We ran r2SCAN+rVV10 on a-Si–Al–P–O (16.7 at.% Si, 8.3 at.% Al, 8.3 at.% P and 66.7 at.% O) (remark: a learned potential made the glass) and found that its phonon heat capacity Cv(100 K) in the harmonic approximation is 0.264 J/(g K), its phonon heat capacity Cv(150 K) in the harmonic approximation is 0.415 J/(g K), its phonon heat capacity Cv(200 K) in the harmonic approximation is 0.543 J/(g K), its phonon heat capacity Cv(250 K) in the harmonic approximation is 0.650 J/(g K), its phonon heat capacity Cv(300 K) in the harmonic approximation is 0.740 J/(g K) and its phonon heat capacity Cv(400 K) in the harmonic approximation is 0.877 J/(g K).
We ran r2SCAN+rVV10 on a-Ta–Al–Zr–O (13 at.% Ta, 12.3 at.% Al, 8 at.% Zr and 66.8 at.% O) (remark: a learned potential made the glass) and found that its phonon heat capacity Cv(500 K) in the harmonic approximation is 0.483 J/(g K) and its phonon heat capacity Cv(600 K) in the harmonic approximation is 0.503 J/(g K).
We ran r2SCAN+rVV10 on a-InSe (atomic ratio In:Se = 17:83) (remark: a learned potential made the glass) and found that its phonon heat capacity Cv(500 K) in the harmonic approximation is 0.289 J/(g K) and its phonon heat capacity Cv(600 K) in the harmonic approximation is 0.290 J/(g K).
We ran r2SCAN+rVV10 on a-Sn–Ga–In–Zn–O (19.2 at.% Sn, 10 at.% Ga, 4.1 at.% In, 3.7 at.% Zn and 63.1 at.% O) (remark: a learned potential made the glass) and found that its phonon heat capacity Cv(500 K) in the harmonic approximation is 0.475 J/(g K) and its phonon heat capacity Cv(600 K) in the harmonic approximation is 0.491 J/(g K).
We ran r2SCAN+rVV10 on a-In–Zn–Sn–O (17.1 at.% In, 13.4 at.% Zn, 10.2 at.% Sn and 59.3 at.% O) (remark: a learned potential made the glass) and found that its phonon heat capacity Cv(500 K) in the harmonic approximation is 0.454 J/(g K) and its phonon heat capacity Cv(600 K) in the harmonic approximation is 0.467 J/(g K).
We ran r2SCAN+rVV10 on a-Hf–Ta–Y–O (17.7 at.% Hf, 10.9 at.% Ta, 3.5 at.% Y and 67.9 at.% O) (remark: a learned potential made the glass) and found that its phonon heat capacity Cv(100 K) in the harmonic approximation is 0.121 J/(g K), its phonon heat capacity Cv(150 K) in the harmonic approximation is 0.180 J/(g K), its phonon heat capacity Cv(200 K) in the harmonic approximation is 0.226 J/(g K), its phonon heat capacity Cv(250 K) in the harmonic approximation is 0.261 J/(g K), its phonon heat capacity Cv(300 K) in the harmonic approximation is 0.287 J/(g K) and its phonon heat capacity Cv(400 K) in the harmonic approximation is 0.320 J/(g K).
We ran r2SCAN+rVV10 on a-Si–B–O (29.1 at.% Si, 5.1 at.% B and 65.8 at.% O) (remark: a learned potential made the glass) and found that its phonon heat capacity Cv(100 K) in the harmonic approximation is 0.268 J/(g K), its phonon heat capacity Cv(150 K) in the harmonic approximation is 0.417 J/(g K), its phonon heat capacity Cv(200 K) in the harmonic approximation is 0.544 J/(g K), its phonon heat capacity Cv(250 K) in the harmonic approximation is 0.653 J/(g K), its phonon heat capacity Cv(300 K) in the harmonic approximation is 0.746 J/(g K) and its phonon heat capacity Cv(400 K) in the harmonic approximation is 0.892 J/(g K).
When a-GeSbSe (atomic ratio Ge:Sb:Se = 25:18:57) is calculated with r2SCAN+rVV10 (remark: a learned potential made the glass), the phonon heat capacity Cv(100 K) in the harmonic approximation is 0.211 J/(g K), the phonon heat capacity Cv(150 K) in the harmonic approximation is 0.248 J/(g K), the phonon heat capacity Cv(200 K) in the harmonic approximation is 0.266 J/(g K), the phonon heat capacity Cv(250 K) in the harmonic approximation is 0.275 J/(g K), the phonon heat capacity Cv(300 K) in the harmonic approximation is 0.280 J/(g K) and the phonon heat capacity Cv(400 K) in the harmonic approximation is 0.286 J/(g K).